Calculated properties

According to r2SCAN, La<sub>3</sub>ScMg<sub>2</sub> (space group P4/mmm, #123) has a CIE 1976 lightness of 81, a colour parameter a* of 2, a b* value of 1 and a C* of 2.

At the r2SCAN level, VCrIrSi (space group F-43m) shows a CIE 1976 lightness of 83, a colour parameter a* of 1, a b* value of 1 and a C* of 1.

According to r2SCAN, Co3Ga (space group Pmmn) has a CIE 1976 lightness of 85, a colour parameter a* of 0.00, a b* value of 8 and a C* of 8.

According to r2SCAN, ScTi<sub>2</sub>Zn<sub>6</sub> (space group P6/mmm, #191) has a CIE 1976 lightness of 77, a colour parameter a* of -2, a b* value of 2 and a C* of 3.

According to r2SCAN, Ti<sub>4</sub>ZnGeC<sub>2</sub> (space group P-6m2, #187) has a CIE 1976 lightness of 75, a colour parameter a* of 3, a b* value of 2 and a C* of 4.

According to r²SCAN+rVV10, In<sub>3</sub>SnBi (space group C2/m, #12) has a CIE 1976 lightness of 94, a colour parameter a* of 0.00, a b* value of 0.00 and a C* of 0.00.

According to r²SCAN+rVV10, SrLa<sub>2</sub>SbN (space group P4/mmm, #123) has a CIE 1976 lightness of 46, a colour parameter a* of 17, a b* value of -25 and a C* of 30.

According to r2SCAN, Sc2AuGa (space group P4/mmm) has a CIE 1976 lightness of 77, a colour parameter a* of 1, a b* value of 6 and a C* of 6.